gaseous WOI2, name: diiodooxotungsten by binary-encounter-Bethe (BEB) theory on G0W0 levels//ωB97X-D3(BJ) (remark: not checked against measurements) -> total electron impact ionisation cross-section at 70 eV 17.0 Å², total electron impact ionisation cross-section at 100 eV 16.0 Å², total electron impact ionisation cross-section at 200 eV 12.1 Å², total electron impact ionisation cross-section at 500 eV 6.87 Å², total electron impact ionisation cross-section at 1000 eV 4.12 Å²
gaseous SnCl3(NHtBu), name: (tert-butylamido)trichlorotin by binary-encounter-Bethe (BEB) theory on G0W0 levels//ωB97X-D3(BJ) (remark: not checked against measurements) -> total electron impact ionisation cross-section at 70 eV 27.2 Å², total electron impact ionisation cross-section at 100 eV 26.2 Å², total electron impact ionisation cross-section at 200 eV 20.3 Å², total electron impact ionisation cross-section at 500 eV 11.7 Å², total electron impact ionisation cross-section at 1000 eV 7.03 Å²